We ran r²SCAN+SOC on a (101)-oriented surface of BaRh2B2 (I4/mmm) (3.7 Å film) and found that its vacuum work function is 4.06 eV.